DFT results

[LDA] SrRhF6 (R-3m), neutral point defect F(i), 24-site supercell: near-Fermi-level density of states (DOS, window half-width ≈ 0.4 eV) = 0.457 states/eV per atom, spin polarization around the Fermi energy = -41.22 %, total spin moment per cell = 1.952 Bohr magnetons, maximum site-projected spin moment = 0.624 Bohr magnetons
[PBEsol] Nb4VC2N3 (Amm2): near-Fermi-level density of states (DOS, window half-width ≈ 0.4 eV) = 0.499 states/eV per atom
[HISS] trigonal BaSi2 (P-3m1), point defect Sc(Ba), 11.1% Sc doping: near-Fermi-level density of states (DOS, window half-width ≈ 0.4 eV) = 0.181 states/eV per atom
[HSEsol] Pd9GaSn2 (I4mm), neutral point defect Vac(Pd) (site 4 of 6), 24-site supercell: near-Fermi-level density of states (DOS, window half-width ≈ 0.4 eV) = 0.285 states/eV per atom
[r2SCAN] HfCoPt2 (P4/mmm): near-Fermi-level density of states (DOS, window half-width ≈ 0.4 eV) = 0.354 states/eV per atom, spin polarization around the Fermi energy = -62.53 %, maximum site-projected spin moment = 1.200 Bohr magnetons
[HSE06] Y5Te (P4/mmm): near-Fermi-level density of states (DOS, window half-width ≈ 0.4 eV) = 1.131 states/eV per atom
[r2SCAN] ErIr2Si2 (I4/mmm), point defect Rh(Ir), 25% Rh doping: near-Fermi-level density of states (DOS, window half-width ≈ 0.4 eV) = 0.661 states/eV per atom, spin polarization around the Fermi energy = -51.81 %, total spin moment per cell = 5.659 Bohr magnetons, maximum site-projected spin moment = 2.849 Bohr magnetons
[HSE06] Ru4Al3B2 (P4/mmm), neutral point defect Vac(Al) (next to 8 Ru), 36-site supercell: near-Fermi-level density of states (DOS, window half-width ≈ 0.4 eV) = 0.263 states/eV per atom